Computed values

Crystal	Symmetry	System	Method	me* [m₀]
Mg2Zn3O5	Cm, no. 8	-1% (001) biaxial strain	AM05	0.25
CsRb3Se6	Cm	-4.5% biaxial strain in the (001) plane	DFT-LDA	0.50